Calculated properties

| compound | space group | theory | result |
|---|---|---|---|
| TiCrSi2 | No. 31 | r2SCAN meta-GGA | volumetric mass density 4.67 g cm⁻³; energy relative to competing phases 117 meV/atom; cohesive energy of the solid 4.80 eV per atom; total density of states (TDOS) at E_F 0.37 per eV per atom |
| zinc-blende InBi | - | r2SCAN meta-GGA | volumetric mass density 6.96 g cm⁻³; energy relative to competing phases -86 meV/atom; total density of states (TDOS) at E_F 0.03 per eV per atom |